HSE run on La₃PtCu in No. 12 finished: computed E_gap = 0.00 eV
r²SCAN run on ordered Mg₀.₄Cd₀.₆S₀.₂Se₀.₈ in No. 44, As_Se (next to 1 Cd and 3 Mg), 1 in 12 finished: net μ_spin per cell = 1 μB, maximum spin magnetic moment on a single atom = 0.419 μB
GGA-PBEsol run on Ti2Ni2CuAl5 in P4/mbm, (100) surface, 17.4 Å film finished: surface energy = 2.10 J m⁻²
MACE-MPA-0 (machine-learned potential) run on NiPd₇Cu₂ in No. 38 finished: bulk modulus K = 147 GPa
mBEEF run on discandium trisulfide in No. 15, neutral V_Sc (site 2 of 2), 30-atom cell (remark: doubtful: the moment doesn't fit the electron count, so bands are partly filled on this k-mesh) finished: net μ_spin per cell = 2.783 μB, maximum spin magnetic moment on a single atom = 0.386 μB
PET-OMat-S (machine-learned potential) run on HfZr3Ti4Ge4 in Amm2 finished: transverse wave speed cT in a polycrystalline solid = 2.902 km/s, Debye temperature ΘD from the average sound velocity = 367.5 K
PET-MAD-S 1.6 (machine-learned potential) run on Ca₂Pt₂Pd₂P₃ in No. 119 finished: cell volume per atom = 17.9 Å3/atom
r2SCAN+D3(BJ)-ATM run on Ba₃Sn₂O₇ in No. 10, K_Ba (8-fold site), 1 in 6 finished: net μ_spin per cell = 1 μB, maximum spin magnetic moment on a single atom = 0.276 μB